r2SCAN+rVV10 predicts that acetic acid adsorbed on hydroxylated monoclinic HfO2(-111), with 2.3 terminal OH, 2.3 bridging OH and 2.3 H2O per nm² (coverage 0.76 per nm², intact) (remark: at best metastable, as a reacted form is lower in r2SCAN+rVV10) has a shortest O-Hf bond length between adsorbate and surface of 2.26 Å, a d_min(H···O) of O-H···O hydrogen bonds, adsorbate H to acceptor of 1.37 Å, a largest O-H bond length change, adsorbed minus free molecule of 0.112 Å, a largest C-O bond length change, adsorbed minus free molecule of -0.073 Å and a largest C-H bond length change, adsorbed minus free molecule of 0.009 Å.